Simulation summary

GW (G₀W₀@PBE) predicts that GeSiO$_4$ (space group I4$_1$md, no. 109) has a computed widest DOS gap near the Fermi level E$_F$ of 5.624 eV and a computed E$_{gap}$ (HOMO-LUMO) of 5.624 eV. HSE06 hybrid DFT gives K substituting for Ca in cubic CaSiO3 perovskite (space group Pm-3m) (1 in 7) a computed widest DOS gap near the Fermi level E$_F$ of 5.560 eV and a computed E$_{gap}$ (HOMO-LUMO) of 0.000 eV. SOGGA gives Bi$_5$AuCa$_8$ (space group I$\bar{4}$, no. 82) a computed widest DOS gap near the Fermi level E$_F$ of 0.493 eV and a computed E$_{gap}$ (HOMO-LUMO) of 0.493 eV. Hartree-Fock predicts that a neutral platinum vacancy defect (site 3 of 4) in Pt$_4$Ti$_4$Ge$_3$Si (space group R3m, no. 160) (36-atom cell) has a computed widest DOS gap near the Fermi level E$_F$ of 4.710 eV and a computed E$_{gap}$ (HOMO-LUMO) of 4.710 eV. HSE06 hybrid DFT predicts that a zirconium-for-hafnium substitution in AlNi$_2$Hf$_2$Sb (space group Fdd2, no. 43) (1 in 8) has a computed widest DOS gap near the Fermi level E$_F$ of 0.678 eV and a computed E$_{gap}$ (HOMO-LUMO) of 0.678 eV. r2SCAN+D3(BJ) gives a gallium-for-indium substitution (site 3 of 4) in Sn$_3$In$_4$O$_{12}$ (space group P1, no. 1) (1 in 8) (remark: doubtful: the cell isn't fully relaxed) a computed widest DOS gap near the Fermi level E$_F$ of 1.932 eV and a computed E$_{gap}$ (HOMO-LUMO) of 1.932 eV. In experiments on Sn3In4O12 (R-3), the optical gap is 3.5 eV (rough estimate from transmission spectrum, degenerate n-type sputtered film, optical transmission). HSE06 hybrid DFT gives AgIF$_6$ (space group Fm$\bar{3}$m, no. 225) a computed widest DOS gap near the Fermi level E$_F$ of 3.614 eV and a computed E$_{gap}$ (HOMO-LUMO) of 3.614 eV. DFT-LDA predicts that a sulfur-for-bromine substitution (site 2 of 2) in K$_2$RbSbBr$_6$ (space group R3, no. 146) (1 in 18) has a computed widest DOS gap near the Fermi level E$_F$ of 2.518 eV and a computed E$_{gap}$ (HOMO-LUMO) of 0.209 eV. r2SCAN meta-GGA predicts that Ga$_2$Ag$_2$S$_3$Te (space group C2, no. 5) has a computed widest DOS gap near the Fermi level E$_F$ of 1.333 eV and a computed E$_{gap}$ (HOMO-LUMO) of 1.333 eV. r2SCAN+D3(BJ) gives GaInBAs$_3$ (space group Imm2, no. 44) a computed widest DOS gap near the Fermi level E$_F$ of 0.341 eV and a computed E$_{gap}$ (HOMO-LUMO) of 0.341 eV. HSE06 hybrid DFT gives an indium-for-titanium substitution in zinc titanium nitride (space group Pna2$_1$, no. 33) (1 in 8) a computed widest DOS gap near the Fermi level E$_F$ of 3.379 eV, a computed E$_{gap}$ (HOMO-LUMO) of 0.000 eV, a M$_{tot}$ per cell of 1 μ_B and a maximum atom-resolved spin moment of 0.214 μ_B. HSE06 hybrid DFT predicts that As substituting for Se (site 1 of 2) in CdSe (space group Pmmn) (1 in 12) has a computed widest DOS gap near the Fermi level E$_F$ of 1.191 eV and a computed E$_{gap}$ (HOMO-LUMO) of 0.000 eV. Measurements on undoped CdSe (hexagonal, P63mc) find a band gap of 1.7 eV. r2SCAN+rVV10 gives a neutral chromium vacancy defect in CrAgSrSe$_3$ (space group P2$_1$/m, no. 11) (24-atom cell) (remark: doubtful: the moment doesn't fit the electron count, so bands are partly filled on this k-mesh) a computed widest DOS gap near the Fermi level E$_F$ of 0.644 eV and a computed E$_{gap}$ (HOMO-LUMO) of 0.000 eV. RS-DDH predicts that SrBa$_2$B$_2$O$_6$ (space group C2/m, no. 12) has a computed widest DOS gap near the Fermi level E$_F$ of 6.606 eV and a computed E$_{gap}$ (HOMO-LUMO) of 6.606 eV. HSE06 hybrid DFT predicts that an antimony-for-tellurium substitution (4-fold site) in MgBaTe$_2$O$_7$ (space group Ama2, no. 40) (1 in 12) has a computed widest DOS gap near the Fermi level E$_F$ of 1.746 eV, a computed E$_{gap}$ (HOMO-LUMO) of 1.746 eV, a M$_{tot}$ per cell of 1 μ_B and a maximum atom-resolved spin moment of 0.151 μ_B. optB86b-vdW gives SnZnCu$_2$SSe$_3$ (space group P1, no. 1) a computed widest DOS gap near the Fermi level E$_F$ of 0.276 eV and a computed E$_{gap}$ (HOMO-LUMO) of 0.000 eV. As measured, Cu2ZnSn(S0.25Se0.75)4 (alloy, kesterite, I-4) has an optical gap of 1.1 eV (film, solar cell absorber, S/(S+Se) ratio by EDS, external quantum efficiency). GAM predicts that Bi$_2$STeCl$_2$ (space group P3m1, no. 156) has a computed widest DOS gap near the Fermi level E$_F$ of 1.097 eV and a computed E$_{gap}$ (HOMO-LUMO) of 1.097 eV. r2SCAN+rVV10 gives a boron-for-carbon substitution in Si$_3$CGe$_2$ (space group C222$_1$, no. 20) (1 in 4) a computed widest DOS gap near the Fermi level E$_F$ of 0.317 eV and a computed E$_{gap}$ (HOMO-LUMO) of 0.000 eV. DFT (PBEsol) predicts that a tin-for-zinc substitution in ilmenite-type zinc metagermanate (space group R$\bar{3}$, no. 148) (1 in 8) has a computed widest DOS gap near the Fermi level E$_F$ of 1.541 eV and a computed E$_{gap}$ (HOMO-LUMO) of 0.901 eV. DFT (PBEsol) predicts that Nb substituting for Ge in chalcopyrite ZnGeAs2 (space group I-42d) (1 in 10) (remark: doubtful) has a computed widest DOS gap near the Fermi level E$_F$ of 0.217 eV. Experiment gives undoped ZnGeAs2 (chalcopyrite, I-42d) a band gap of 1.15 eV (300 K). DFT-LDA predicts that TiSnBa$_2$O$_6$ (space group Fm$\bar{3}$m, no. 225) has a computed widest DOS gap near the Fermi level E$_F$ of 3.165 eV and a computed E$_{gap}$ (HOMO-LUMO) of 3.165 eV. optB88-vdW gives In2AlN3 (space group P63mc) a computed widest DOS gap near the Fermi level E$_F$ of 0.512 eV and a computed E$_{gap}$ (HOMO-LUMO) of 0.512 eV. HSE06+D3(BJ) predicts that Hf substituting for In (site 2 of 2) in gamma-InSe (space group R3m) (1 in 14) has a computed widest DOS gap near the Fermi level E$_F$ of 0.824 eV and a computed E$_{gap}$ (HOMO-LUMO) of 0.000 eV. In experiments on undoped InSe (rhombohedral, R3m), the band gap is 1.32 eV (indirect). sX-LDA gives a rhenium-for-antimony substitution (site 1 of 2) in hexagonal GST-147 (space group P$\bar{3}$m1, no. 164) (1 in 12) (remark: doubtful) a computed widest DOS gap near the Fermi level E$_F$ of 0.211 eV, a M$_{tot}$ per cell of 0.000 μ_B and a maximum atom-resolved spin moment of 0.001 μ_B. When GeSb4Te7 (amorphous) is measured, the optical gap is 0.5 eV (film, optical transmission).